Simulation summary

We ran RPBE ΔSCF on r²SCAN+rVV10 geometries on a C atom (bonded to 3 H and C; C-C 1.51 Å) of gaseous N,N'-dimethyl-2,4-pentanediimine (enamine) (Hnacnac) (free molecule) and found that its core-level C 1s binding energy (from the vacuum level, calibrated to one measured line) is 290.17 eV and its core-level C 1s binding-energy shift (relative to C bonded to 4 H in gaseous CH4) is -0.67 eV.
We ran ωB97X-D3(BJ) on gaseous VCl3(NCO)⁻ (triplet, anion of: trichloro(isocyanato)vanadium) and found that its V-Cl distance (center to ligand) is 2.235 Å, its V-N distance is 1.928 Å, its Cl-V-Cl angle is 110 degrees and its Cl-V-N angle is 109 degrees.
When the added Co atom (originally bonded to 3 Co) carrying 3 PF3 on adatom on Co(0001) (1.31 nm² supercell) is calculated with r²SCAN+rVV10 (remark: a state may be metastable), the Bader charge of the Co atom is -0.10 e, the total Bader charge of the ligands is -0.33 e, the outward displacement of the Co atom is 0.34 Å, the length of the Co atom's shortest bond to the surface is 2.40 Å and the number of the Co atom's remaining bonds to the surface is 3.
When gaseous PH2(CF3) (name: (trifluoromethyl)phosphine) is calculated with ωB97M-V//ωB97X-D3(BJ) (remark: the ion is at best metastable), the P 3p share of the extra electron's orbital in the relaxed anion is 57 %, the C 2s share of the extra electron's orbital in the relaxed anion is 16 %, the C 2p share of the extra electron's orbital in the relaxed anion is 10 %, the F 2p share of the extra electron's orbital in the relaxed anion is 6 %, the share of the extra electron's orbital in the relaxed anion that lies outside the free atoms' occupied shells is 10 % and the root-mean-square radius of the extra electron's orbital in the relaxed anion is 2.1 Å.